{"compound": "cyclo[CH(SiCl₃)CHCHCHCH]* on Si/Ti-terminated Ti₅Si₃(0001)", "method": "detailed balance with unit sticking on optB88-vdW//rev-vdW-DF2", "remark": "the same calculation in rev-vdW-DF2 missed its lab check on binding energies; the program warned about an electronic state", "log10 k_des (s⁻¹) at 200 °C": -4.3, "log10 k_des (s⁻¹) at 300 °C": -0.3, "log10 k_des (s⁻¹) at 400 °C": 2.5}
{"compound": "zinc-blende GaP", "system": "Os atom occupying a Ga lattice site, net spin 2 μB at charge -1 and 3 μB at charge -2", "method": "HSE06 hybrid DFT", "remark": "the spin is unsure; such values missed their lab check", "reorganization energy in charge state -1, from the optimized geometry of charge state -2 [eV]": 0.16, "HR factor, q = -1, starting at the q = -2 geometry": 8.2, "ħω_eff, charge state q = -1, along the -1/-2 configuration coordinate [meV]": 18, "reorganization energy in charge state -2, from the optimized geometry of charge state -1 [eV]": 0.15, "HR factor, q = -2, starting at the q = -1 geometry": 7.8, "ħω_eff, charge state q = -2, along the -1/-2 configuration coordinate [meV]": 17}
{"compound": "4H-SiC", "system": "defect pair of an Al atom occupying a Si lattice site and an Al atom occupying a Si lattice site, 4H polytype, charge 0, spin 1, on the quasi-cubic site of Si and the quasi-cubic site of Si, about Cs symmetry, nucleus: Si with 4 C at 1.83 to 1.90 Å, 1.83 Å from the atom with the most spin", "method": "DD-PBE0 on HSE06 geometries", "remark": "the ground state is unsure; probably depends on the cell's size", "N↑ − N↓ in the atom's Voronoi cell [electrons]": 0.002}
{"compound": "amorphous ternary oxide containing gallium and zinc in a mole ratio of 1 to 5", "system": "O atom (neighbours Zn at 1.88 Å (which has 4 O), Zn at 1.89 Å (3 O), Zn at 1.95 Å (4 O), Zn at 2.09 Å (5 O); 2.82 Å from the defect) at interstitial H (charge -1; as H on metal; nearest metals Zn at 1.6 Å, Zn at 1.8 Å, Zn at 3.0 Å, Zn at 3.0 Å and Zn at 3.2 Å)", "method": "HSE06 ΔSCF on r²SCAN geometries", "remark": "not checked against measurements; a learned potential made the glass; usually not the lowest form at this charge; without the cell's charged background, about 0.2 eV higher per unit of positive charge", "O 1s core-level binding energy shift relative to the O average in the defect-free film [eV]": -0.44}
{"compound": "8-formula-unit perovskite BaZrO₃ cell containing 2 Gd in place of Ba and 1 vacant Ba site", "system": "lowest arrangement found, stress-free, space group Pmm2, pseudocubic axes a ≤ b ≤ c", "method": "DFT (PBEsol)", "remark": "the same calculation in r2SCAN+rVV10 missed its lab check; the cell is polar, so this may be a frozen ferroelectric's response", "soft-mode frequency (E ∥ a) [cm^-1]": 232, "soft-mode frequency along the b axis [cm^-1]": 199, "c-axis soft-mode frequency [cm^-1]": 137, "fraction of the a-axis ionic permittivity due to the soft mode": 0.21, "proportion of the ionic dielectric response along b arising from the soft phonon": 0.11, "proportion of the ionic dielectric response along c arising from the soft phonon": 0.11}
{"compound": "the reactant complex of the gas-phase protolysis ScCp2Cl + HCOOH → Sc(HCOO)CpCl + CpH", "system": "singlet", "method": "ωB97M-V//ωB97X-D3(BJ)", "remark": "not checked against measurements", "enthalpy minus the summed enthalpies of the isolated reactants, all at 298 K [kJ/mol]": -110.5}
{"compound": "Os replacing one Pd atom in isolated 1L pentagonal PdSe₂", "method": "HSE06 hybrid DFT", "remark": "a hybrid suits the metal reservoir poorly; a lower bound, as the guest's own compounds aren't counted; not checked against measurements", "formation energy E_f of the neutral defect in the Se-rich limit, relative to hcp Os [eV]": 1.52, "formation energy E_f of the neutral defect in the Pd-rich limit, relative to hcp Os [eV]": 2.82}
{"compound": "amorphous Ru₃₇Ta₃₇N₂₆ with one added Li atom", "system": "relaxed from the largest voids, mean over sites", "method": "PBEsol on r²SCAN geometries", "remark": "the same calculation in r2SCAN missed its lab check; a learned potential made the glass; single hops understate the barrier to diffusion", "energy barrier of the most facile single hop [eV]": 0.87, "E_sol(TS) of the lowest-barrier hop, ref. bulk Li [eV]": 0.55}